Computed values

GGA-PBE gives HfZr2N3 (110) (I4/mmm, tetragonal) (film thickness 6.9 Å) a γ_surf of 1.39 J/m^2.
GGA-PBEsol predicts that the (001) surface of In2Ga (I4/mmm) (12.6 Å film) has a γ_surf of 0.46 J/m^2.
GGA-PBE predicts that orthorhombic CaCl2 (010) (Pnnm, orthorhombic) (film thickness 6.5 Å) has a γ_surf of 0.23 J/m^2.
GGA-PBE predicts that trigonal Te (10-11) (P3_121, trigonal) (film thickness 14.8 Å) has a γ_surf of 0.46 J/m^2.
PET-MAD-S 1.6 (machine-learned potential) predicts that the (100) surface of Cd2HgF6 (Immm) (5.8 Å film) has a γ_surf of 0.69 J/m^2.
PET-MAD-S 1.6 (machine-learned potential) predicts that the (100) surface of PbCd2S3 (Imm2) (8.4 Å film) has a γ_surf of 0.30 J/m^2.
Experimentally, Si3N4 (phase not stated) has a mean surface energy of 1.8 J/m² (clean powder surface). GGA-PBE predicts that β-Si3N4 (0001) (P6_3/m, hexagonal) (film thickness 7.3 Å) (remark: doubtful: it includes the strain energy of another functional's geometry) has a γ_surf of 2.68 J/m^2.
GGA-PBE gives wurtzite CuI (10-10) (film thickness 14.9 Å) a γ_surf of 0.08 J/m^2.
GGA-PBE predicts that TaNbCN (11-20) (R3m, rhombohedral) (film thickness 7.8 Å) (remark: doubtful: it includes the strain energy of another functional's geometry) has a γ_surf of 2.80 J/m^2.
PET-OMat-S (machine-learned potential) predicts that δ1-MoN (11-20) (film thickness 4.3 Å) has a γ_surf of 1.86 J/m^2.
r2SCAN+rVV10+SOC predicts that the (010) surface of InI (Cmcm) (6.2 Å film) has a γ_surf of 0.21 J/m^2.
Experimentally, Ag (Fm-3m) has a mean surface energy of 1.14 J/m² (crystal-vapour). PET-MAD-S 1.6 (machine-learned potential) predicts that the (111) surface of Ag (Fm-3m) (7.2 Å film) has a γ_surf of 0.94 J/m^2.